When Cd4SSe2Te (space group I-42m, No. 121) is calculated with DFT-PBEsol (remark: doubtful), the mean electronic dielectric constant ε_∞ is 8.068, the κ_l,avg (300 K) is 5.263 W/m-K, the κ_ph(300 K) perpendicular to the c axis is 5.287 W/m-K, the lattice thermal conductivity parallel to c (300 K) is 5.216 W/m-K, the directionally averaged lattice thermal conductivity at 300 K without isotope scattering is 5.336 W/m-K and the orientationally averaged refractive index in the long-wavelength limit is 2.840.
We ran HISS on Ba2CaScSb2 (space group P-4m2) and found that its min. optical phonon freq. at Γ (imag. as negative) is 48.41 1/cm.